DFT results

Task: estimate the PBE result for cubic NiPd3 [Pm-3m, No. 221] (remark: doubtful: it includes the strain energy of another functional's geometry).
Answer: ΔE_mix vs. Fm-3m Ni and Fm-3m Pd 25.37 meV/atom